Computed values

the gas-phase reaction SnMe3(OiPr) → SnHMe3 + Me2CO
functional: r²SCAN-D4//PBE0-D3(BJ)
remark: not checked against measurements
single-step enthalpy barrier at 298 K: 177.4 kJ mol⁻¹

In-Ga-Zn oxide (amorphous, 1:1:4 metal atomic ratio), Zn atom (bonded to 4 O; to 5 O without the defect; 2.70 Å from the defect) at an O vacancy (charge +2; the missing O was bonded to 1 In and 3 Zn; nearest metals In at 1.6 Å, Zn at 2.5 Å, Zn at 2.5 Å, Zn at 2.7 Å and Ga at 3.0 Å)
functional: r2SCAN meta-GGA
remark: not checked against measurements; a learned potential made the glass; without the cell's charged background, about 0.2 eV higher per unit of positive charge; with the core hole its sign may differ
ΔE<sub>B</sub>(Zn 1s, initial state) with respect to the pristine-film Zn average: 0.20 eV
initial-state Zn 1s core-level binding energy shift relative to the same atom in the defect-free structure: 0.26 eV

transition state for the gas-phase protolysis reaction In(CH<sub>3</sub>)<sub>3</sub> + N<sub>2</sub>H<sub>4</sub> → In(NH<sub>2</sub>NH)(CH<sub>3</sub>)<sub>2</sub> + CH<sub>4</sub>, via the spin-singlet route
functional: ωB97X-D3(BJ)
length of the developing hydrogen–carbon bond: 1.42 Å
MBO of the forming H–C bond: 0.51

metal-ferroelectric-metal stack of (111)-oriented Pca2_1 Hf<sub>0.5</sub>Zr<sub>0.5</sub>O<sub>2</sub> and V(111) electrodes at zero bias, 6 cation layers thick, ordered alloy, bcc V strained to match the film, abrupt interfaces, single domain, polarization referenced to cubic fluorite
functional: LDA on r²SCAN+rVV10 geometries
remark: the same calculation in r2SCAN+rVV10 missed its lab check; an electrode reconstructed; includes any change in the interface's bonding
ferroelectric modulation of the electron barrier height (polarisation away from minus towards the electrode): -0.16 eV